{"compound": "P-4m2 Ga2AsP(100) [zincblende (110)] on R-3m Ba3As2O8(01-12)", "method": "r2SCAN+rVV10", "work of separation [J/m²]": 1.04, "shortest distance across [Å]": 2.01, "interface dipole [eV]": 2.25}
{"compound": "SrCO3(101)/Ca4P2O(001) junction", "method": "r2SCAN+rVV10", "work of separation [J/m²]": 0.682, "shortest distance across [Å]": 2.29, "interface dipole [eV]": -1.30}
{"compound": "V(100)/TaN(10-10) [P-6m2] junction", "method": "r2SCAN+rVV10", "work of separation [J/m²]": 4.88, "shortest distance across [Å]": 1.90, "contact potential [eV]": -1.40}
{"compound": "Pr2O2S(0001)/WS2(0001) junction", "method": "r2SCAN+rVV10", "work of separation [J/m²]": 0.407, "shortest distance across [Å]": 2.95, "interface dipole [eV]": -0.0732}
{"compound": "Cu(111)/BAs(111)B junction", "method": "r2SCAN+rVV10", "remark": "this method failed a lab check: work of separation", "work of separation [J/m²]": 2.04}
{"compound": "tetragonal YSi2(001)/CaS(100) junction", "method": "r2SCAN+rVV10", "remark": "this method failed a lab check: work of separation", "work of separation [J/m²]": 0.591}
{"compound": "Pd3Te2(010)/tetragonal ZrO2(100) junction, coincidence cell 2", "method": "r2SCAN+rVV10", "remark": "this method failed a lab check: work of separation", "work of separation [J/m²]": 0.880}
{"compound": "RuO2(101)/Ti2AlC(0001) junction", "method": "r2SCAN+rVV10", "work of separation [J/m²]": 5.88, "shortest distance across [Å]": 1.90, "contact potential [eV]": 0.489}